Computed values

With HSE06, we obtain for a thin (010)-oriented layer of VRh5 (about 11 Å thick, with Pd for the outermost Rh) a density of states N(E) averaged over approximately E_F ± 0.2 eV of 0.692 states/eV per atom. With PBEsol, we obtain for F on the O site (site 4 of 4) in HfSn3O8 [P2, #3] (1 in 16) a ΔE_sub of 0.53 eV. Calculations on the (110) surface of Sr2MgZn [P4/mmm] (8.2 Å film) with rMS-RPBEl (remark: doubtful: it includes the strain energy of another functional's geometry) yield a surface energy σ of 0.49 J/m^2. With HISS, we obtain for the (001) surface of Mg5Rh4Ga2 [P-1] (14.9 Å film) a density of states N(E) averaged over approximately E_F ± 0.2 eV of 0.280 states/eV per atom.